crystal & system & theory & remark & gas-phase electronic part of the Gibbs energy barrier at 25 °C [kJ/mol] & continuum solvation part of the Gibbs energy barrier at 25 °C [kJ/mol] & zero-point part of the Gibbs energy barrier at 25 °C [kJ/mol] & thermal enthalpy part of the Gibbs energy barrier at 25 °C [kJ/mol] & entropic (-TΔS) part of the Gibbs energy barrier at 25 °C [kJ/mol] \\
\hline
the aqueous cleavage of the Si-N bond of SiF2-NH in the ring SiF2NH(SiH2NH) (a cluster model of silicon nitride) by OH⁻ & 3 further explicit waters, etchant at 1 mol/L, associative path & ωB97M-V/SMD//B3LYP-D4 & this method missed its lab check; ωB97M-V's Si-N barriers are far below those from measured etch rates & -59.6 & 33.1 & 8.8 & -1.2 & 55.7 \\
aqueous cleavage of the Si-O bond of Si(OSi(OH)3)(OH)2-OSi(OH)3 (a cluster model of SiO2) by water (helped by H3PO4) & 3 further explicit waters, etchant at 1 mol/L, associative path & ωB97M-V/SMD//B3LYP-D4 & this method missed its lab check & -48.6 & 47.3 & 10.0 & -9.5 & 79.7 \\
aqueous cleavage of the Si-O bond of Si(OSiH3)2(O⁻)-OSiH3 (a cluster model of SiO2 in an alkali) by OH⁻ & 3 further explicit waters, etchant at 1 mol/L, associative path & ωB97M-V/SMD//B3LYP-D4 & this method missed its lab check; continuum solvation is poor at so high a charge & 225.3 & -221.3 & 9.1 & -5.7 & 69.8 \\
aqueous cleavage of the Ti-N bond of Ti(OH)3-NHTi(OH)3 (a cluster model of the oxidised surface of a nitride of Ti) by two HF & 3 further explicit waters, etchant at 1 mol/L, its parts already together, a path on which the metal first binds the new group & ωB97M-V/SMD//B3LYP-D4 & this method missed its lab check; the metal has fewer neighbors than in many solids, so may react far more easily than its film; the metal may hold too few waters; ωB97M-V's barriers on metals are below measured ones; forms with a further bridge, which can be much lower, were left out & 42.6 & 3.5 & -11.6 & 0.7 & -1.7 \\
aqueous cleavage of the Sn-O bond of Sn(OH)3-OZn(OH)(H2O)2 (a cluster model of an oxide of In, Ga, Zn or Sn, such as IGZO or ITO) by oxalic acid & 3 further explicit waters, etchant at 1 mol/L, a path on which the metal first binds the new group & ωB97M-V/SMD//B3LYP-D4 & this method missed its lab check; the metal has fewer neighbors than in many solids, so may react far more easily than its film; the metal may hold too few waters; ωB97M-V's barriers on metals are below measured ones; forms with a further bridge, which can be much lower, were left out & 154.0 & -64.9 & -6.7 & -0.3 & 0.3 \\
H$_{2}$O$_{2}$-mediated oxidation of the Si-Si bond of SiF$_{3}$-SiF$_{3}$ (cluster model for Si) in water & 3 further explicit waters, etchant at 1 mol/L, multistep oxidation & ωB97M-V/SMD//B3LYP-D4 & this method missed its lab check & -3.8 & 23.5 & -1.0 & -2.3 & 10.1 \\
HBr attack on an In(OH)$_{2}$(H$_{2}$O)-NH$_{2}$ cluster representing InN with In–N bond rupture in aqueous medium & 3 further explicit waters, etchant at 1 mol/L, its parts already together, a path on which the metal first binds the new group & ωB97M-V/SMD//B3LYP-D4 & this method missed its lab check; the metal has fewer neighbors than in many solids, so may react far more easily than its film; the metal may hold too few waters; ωB97M-V's barriers on metals are below measured ones & 36.7 & 11.7 & -3.1 & -0.4 & 1.9 \\
aqueous cleavage of the Si-B bond of SiH2(OH)-BH3⁻ (a cluster model of boron-doped silicon) by water (helped by H3PO4) & 3 further explicit waters, etchant at 1 mol/L, direct path with no adduct & ωB97M-V/SMD//B3LYP-D4 & this method missed its lab check & -112.4 & 134.3 & 5.6 & -2.6 & 54.9 \\
breaking of the Si–O bond in the SiO$_{2}$ model compound SiF$_{3}$-OSiH$_{3}$ by ethanoic acid under aqueous conditions & 3 further explicit waters, etchant at 1 mol/L, associative path & ωB97M-V/SMD//B3LYP-D4 & this method missed its lab check & 37.6 & -49.3 & 5.2 & -1.5 & 58.0 \\
Si–O bond scission in aqueous Si(OSiH$_{3}$)$_{3}$-OH, a molecular model of SiO$_{2}$, by H2O with the aid of HF & 3 further explicit waters, etchant at 1 mol/L, associative path & ωB97M-V/SMD//B3LYP-D4 & this method missed its lab check & 36.8 & -18.3 & 1.5 & -5.0 & 69.0 \\
acid hydrolysis of the Si–O bond in the SiO$_{2}$ cluster model Si(OH)$_{2}$F-OSi(OH)$_{3}$ by aqueous H$_{3}$O⁺ & no further explicit waters, etchant at 1 mol/L, associative path & ωB97M-V/SMD//B3LYP-D4 & this method missed its lab check; with so few waters the barrier may be far off & 100.1 & -7.5 & -3.0 & -0.5 & 3.0 \\
wet-chemical cleavage of Si(OSiH$_{3}$)$_{2}$(SiH$_{3}$)-H at the Si-H bond by OH⁻ together with N(CH$_{3}$)$_{4}$⁺ in aqueous medium, as a model of native oxide on Si & 3 further explicit waters, etchant at 1 mol/L, its parts already together, associative path & ωB97M-V/SMD//B3LYP-D4 & this method missed its lab check & -22.7 & -6.8 & 2.4 & -1.9 & 61.2 \\
the aqueous oxidation of the Si-Ge bond of Si(GeH3)2(OH)-GeH3 (a cluster model of SiGe) by peracetic acid with HF & 3 further explicit waters, etchant at 1 mol/L, its parts already together, multistep oxidation & ωB97M-V/SMD//B3LYP-D4 & this method missed its lab check; ωB97M-V's barriers for Ge and SiGe are far above those from measured etch rates & 12.4 & 13.2 & -0.1 & -1.9 & 61.6 \\
HF attack on a GeH$_{2}$(SiH$_{3}$)-SiH$_{3}$ cluster representing SiGe with Ge–Si bond rupture in aqueous medium & 6 further explicit waters, etchant at 1 mol/L, direct path with no adduct & ωB97M-V/SMD//B3LYP-D4 & this method missed its lab check; ωB97M-V's barriers for Ge and SiGe are far above those from measured etch rates & 141.8 & -17.2 & -4.8 & 3.1 & 46.6 \\
Zn(OH)(H$_{2}$O)$_{2}$-SeH + Br$_{2}$ reaction in water (Zn–Se bond oxidation, cluster model of ZnSe) & 3 further explicit waters, etchant at 1 mol/L, multistep oxidation & ωB97M-V/SMD//B3LYP-D4 & this method missed its lab check; the metal has fewer neighbors than in many solids, so may react far more easily than its film; the metal may hold too few waters; ωB97M-V's barriers on metals are below measured ones & -176.6 & 112.4 & 10.5 & -7.1 & 72.2 \\
cleavage of the Si–H bond in the SiH$_{2}$(GeH$_{3}$)–H cluster model of SiGe by NH$_{2}$O⁻ in aqueous solution & 3 further explicit waters, etchant at 1 mol/L, associative path & ωB97M-V/SMD//B3LYP-D4 & this method missed its lab check & -4.2 & 26.5 & -1.2 & -0.3 & 50.1 \\